We ran HSE06 on r2SCAN geometries on an O atom (bonded to 1 In, 1 Ga and 1 Zn; 3.60 Å from the defect) at interstitial H (charge -1; as H on metal; nearest metals In at 1.9 Å, In at 2.0 Å, Ga at 2.7 Å, Ga at 2.8 Å and Zn at 3.0 Å) in a-InGaZnO4 model prepared by cooling at 3 K/ps (remark: such values missed their lab check; a learned potential made the glass; usually not the lowest form at this charge) and found that its quadrupole coupling C_Q of ¹⁷O is 5.94 MHz.